[r2SCAN+rVV10] Sn2TiTe6 (space group C2/m, #12): electronic DOS in a window of about ±0.2 eV centered on the Fermi energy = 0.422 states/eV per atom
[optB88-vdW] NiTe2 (space group Pnnm, #58): electronic DOS in a window of about ±0.2 eV centered on the Fermi energy = 0.616 states/eV per atom
[r2SCAN meta-GGA] HfTi3Zn2 (space group P-3m1), on the lattice of HfTi3Al2: electronic DOS in a window of about ±0.2 eV centered on the Fermi energy = 0.633 states/eV per atom, DOS spin polarization near EF = -8.47 %, highest spin moment of any atom = 1.130 Bohr magnetons
[HISS] InAl3N2As2 (space group P3m1), at 20 GPa: electronic DOS in a window of about ±0.2 eV centered on the Fermi energy = 0.021 states/eV per atom